[MACE-MPA-0 (machine-learned potential)] ScGaIn2O6 (R3): energy of formation = -2.24 eV/atom
[DFT-r2SCAN] Ta4N5 (I4/m), O(N) defect (5-fold site), on 1 of 20 sublattice sites: density of states within about 0.4 eV of the Fermi level = 0.191 states/eV per atom